First-principles data

Task: estimate the PBEsol result for La2AlGaO6 (P21/c).
Answer: electron band mass 0.70 m_0

Q: What does r2SCAN give for Pb3 S3 Se2 Sn2 (I4mm, No. 107)?
A: The electron band mass is 0.56 m_0.

Task: estimate the HSE06+D3 result for In2SeS (P63mc).
Answer: electron band mass 0.16 m_0

Q: What does LDA give for BiAs7Se12 (Pm)?
A: The electron band mass is 0.24 m_0.

Task: estimate the PBEsol result for Be1 Mg2 S1 Se1 Te1 (Cm, No. 8).
Answer: electron band mass 0.24 m_0

Task: estimate the mBEEF result for Cs1 Cu1 Se1 (Cmcm, No. 63).
Answer: electron band mass 0.43 m_0

Task: estimate the SCAN result for PbSb2O6-type calcium metaantimonate (P-31m, No. 162).
Answer: electron band mass 0.40 m_0

Task: estimate the rVV10 result for As3 Bi1 Cl4 Te4 (Cm, No. 8).
Answer: electron band mass 0.23 m_0

Task: estimate the r2SCAN result for Ag2HgGeTeS3 (P1).
Answer: electron band mass 0.12 m_0

Q: What does r2SCAN+D3(BJ)-ATM give for F6 Sr1 Zn2 (P-31m, No. 162)?
A: The electron band mass is 0.53 m_0.

Q: What does mBEEF give for FrZnI3 (Cmc21)?
A: The electron band mass is 0.42 m_0.

Task: estimate the r2SCAN+D3(BJ)-ATM result for Ba2 O2 Se1 Te1 Zn2 (P3m1, No. 156).
Answer: electron band mass 0.24 m_0

Task: estimate the r2SCAN+rVV10 result for a sheet of Br6 Mg2 Ni1 (C2/m, No. 12) (2-layer slab).
Answer: electron band mass 2.17 m_0

Q: What does MS0 give for Br3 Cl3 K2 S1 (Fmm2, No. 42)?
A: The electron band mass is 0.46 m_0.

Experimentally, CdS (wurtzite, P63mc) has an electron mass of 0.205 m_e (single crystal, exciton magneto-absorption).
Q: What does PBEsol give for CdS (Cm)?
A: The electron band mass is 0.11 m_0.

Task: estimate the rev-vdW-DF2 result for a sheet of Ga2 In2 S1 Se3 (Pm, No. 6) (2-layer slab).
Answer: electron band mass 0.17 m_0